gaseous [Y(OMe)3]2 | PBE0-D3(BJ) | minimum Y-O distance from the central atom to a ligand 2.022 Å | longest yttrium-oxygen distance from centre to ligand 2.237 Å | IAO atomic charge at the Y centre 1.39 e | net Bader charge on the Y center 2.24 e | separation of the two central atoms 3.501 Å
non-crystalline In–Ga–Zn oxide with [In]:[Ga]:[Zn] = 1:3:2, O atom (neighbours Ga at 1.84 Å (which has 4 O), Ga at 1.86 Å (4 O), In at 2.16 Å (6 O)), defect-free, quenched sample 4, 1 eV broadening, energy scale calibrated to ZnO's measured peak | r2SCAN with half a core hole (remark: not checked against measurements; a learned potential made the glass) | O K-edge XANES peak height (absolute cross section, peak 1 of 3) 1.10 Mb | O K-edge XAS intensity at the top of peak 2 of 3 (as a cross section) 1.27 Mb | peak absorption cross section σ_peak at the oxygen K edge (3rd peak out of 3) 0.54 Mb
a Ga dangling bond (backed by three N) near the interface of SiO2 on the polar faces of GaN, 0.7 Å into the GaN from interface 1, the Ga face, (0001), of GaN against SiO2, total charge 0, reaction: Ga-H + H′2 → Ga-H′ + HH′ | RPBE + transition-state theory with a kT/h prefactor (remark: one path at one site in one model; an end point may not be fully relaxed; more than one step, with one saddle converged; not checked against measurements) | order of magnitude, log10(k/s⁻¹), of the forward rate with zero-point vibrational energy correction at 125 °C 5.1 | order of magnitude, log10(k/s⁻¹), of the forward rate with zero-point vibrational energy correction at 400 °C 8.5
amorphous SiO2 with 4.1 Si-CH3 per nm², C atom (in C6H10; bonded to 2 C, and to Si of the surface) of reacted 3-hexyne (turned into C7H13 (with CH3 from the slab, on Si)), coverage 0.69 per nm² | HSE06 ΔSCF on r2SCAN+rVV10 geometries (remark: its lab check passed, but had no case like this; one small patch, and a learned potential made the glass; other products may be lower) | C 1s core-level binding energy (CLBE, from the surface's pre-adsorption vacuum level, aligned to one measured peak) 288.65 eV
Hf + O dissociation channel of the isolated HfO molecule | CCSD(T)//ωB97X-D3(BJ) (remark: not checked against measurements; includes a large, rough spin-orbit shift; an atom's spin-orbit lowering may be too small) | bond dissociation energy D_0 8.44 eV
gas-phase reaction TeH(nPr) → TeH2 + propene | transition-state theory on r2SCAN-D4//PBE0-D3(BJ) (remark: not checked against measurements) | log10 k∞ (s⁻¹) at 200 °C -6.4 | log10 k∞ (s⁻¹) at 300 °C -2.8 | log10 k∞ (s⁻¹) at 400 °C -0.2
bond scission of adsorbed CFO that gives CO* and F* on iridium (111) | harmonic transition-state theory on rev-vdW-DF2 (remark: this method missed its lab check on barriers) | log10 of the forward rate constant in s⁻¹ at 200 °C 10.3 | log10 of the forward rate constant in s⁻¹ at 300 °C 10.9 | log10 of the forward rate constant in s⁻¹ at 400 °C 11.3 | log10 k_b (s⁻¹ per site, unit coverages) at 300 °C 3.9
gas-phase reaction Si(CH3)3(NHSi(CH3)3) + Si(NH2)4 → Si(CH3)3(NHSi(NH2)3) + Si(CH3)3(NH2), second reactant: a molecular model of an amino group; surface modeled: silicon nitride | transition-state theory with Eckart tunneling on r2SCAN-D4//ωB97X-D3(BJ) (remark: not checked against measurements) | log₁₀ of the second-order rate constant (cm³ molecule⁻¹ s⁻¹) in the infinite-pressure limit at 100 °C -37.9 | log₁₀ of the second-order rate constant (cm³ molecule⁻¹ s⁻¹) in the infinite-pressure limit at 200 °C -33.4 | log₁₀ of the second-order rate constant (cm³ molecule⁻¹ s⁻¹) in the infinite-pressure limit at 300 °C -30.4 | log₁₀ of the second-order rate constant (cm³ molecule⁻¹ s⁻¹) in the infinite-pressure limit at 400 °C -28.3
zinc-blende ZnSe, Li_Zn defect | DFT (r2SCAN) | QTAIM charge of the Li atom with the defect in the -1 charge state 0.87 e
ZrCl (zirconium(I) chloride) in R-3m, r2SCAN structure | DFT (PBEsol) (remark: without dispersion, so weakly bound layers or chains may lie too far apart; the lattice has imaginary phonons at 295 K in one or more functionals) | ρλ along the a axis at constant λ 54.8 ×10⁻¹⁶ Ω m² | product of bulk resistivity and electron mean free path for current along c, with constant mean free path 3090 ×10⁻¹⁶ Ω m² | ρλ product (constant mean free path, from the direction-averaged conductivity) 81.4 ×10⁻¹⁶ Ω m²
the gas-phase dissociation CuMe → Cu + CH3 | CCSD(T)//ωB97X-D3(BJ) (remark: not checked against measurements) | bond dissociation energy D_0 2.49 eV
gaseous RhOCl(PF3) | ωB97M-V//ωB97X-D3(BJ) (remark: the singlet is spin-contaminated, so the true gap may be twice this) | ΔE_ST (singlet minus triplet) 28.4 kJ mol⁻¹